DFT results

* tetragonal CaRuPtSi$_2$ (calcium ruthenium platinum silicide) (I$\bar{4}$m2, #119), Ga incorporated on the Si sublattice (GaSi), 1 in every 10 substituted: rMS-RPBEl (remark: doubtful: it includes the strain energy of another functional's geometry) substitution energy 0.53 eV
* ZrS2, (001) film, about 13 Å thick, with Te for the outermost S: DFT-PBEsol work function 5.20 eV
* Au2CuZn4 (R-3m), (0001) surface, 20.4 Å film: OFR2 (remark: doubtful) work function 4.21 eV
* MoVTe4 (Cm): rVV10 calculated band gap 0.00 eV
* trigonal Al$_5$BN$_3$As$_3$ (P3m1, #156), neutral Al vacancy (VAl) (site 5 of 5), simulation box of 48 atoms: AM05 density of states within about 0.4 eV of the Fermi level 0.092 states/eV per atom
* InSb3S2Te4 (P1), neutral S-on-Te antisite (next to 1 S, 3 Sb and 2 Te), 30-atom cell: rVV10 mean outward shift of the defect site's first shell of neighbours -0.099 Å, largest shift of a host atom 0.379 Å
* tetragonal W$_2$Ir$_3$Zn intermetallic (P4/mmm, #123), Ga incorporated on the Zn sublattice (GaZn), 1 in every 4 substituted: DFT-r2SCAN density of states within about 0.4 eV of the Fermi level 0.394 states/eV per atom
* tetragonal NbCo$_3$Al$_2$ intermetallic (P4/mmm, #123), (101)-oriented surface, 10.6 Å slab: DFT (LDA) (remark: doubtful: it includes the strain energy of another functional's geometry) surface energy 3.06 J/m2
* tetragonal Mg$_{12}$AuIn$_3$ intermetallic (P4/mmm, #123), neutral interstitial Ar (Ar$_{i}$), simulation box of 32 atoms: DFT-r2SCAN density of states within about 0.4 eV of the Fermi level 0.366 states/eV per atom
* Mn4RhCo3 (I4/mmm), neutral Co vacancy (site 1 of 2), 32-atom cell, from the pure elements: SOGGA (remark: doubtful: it includes the strain energy of another functional's geometry) defect formation energy 2.30 eV
* orthorhombic Mg$_2$GeO$_4$ (Imma, #74), Bi incorporated on the Ge sublattice (BiGe), 12.5% Bi-doped: DD-RSH-CAM (remark: doubtful) calculated widest gap near the Fermi level 2.763 eV; vs measured: Mg2GeO4 (spinel, Fd-3m): optical gap = 5.1 eV (film, spectroscopic ellipsometry)
* orthorhombic SrO$_2$ (strontium oxide) (Cmcm, #63), (100)-oriented surface, 10.3 Å slab: EV93 electron affinity 1.57 eV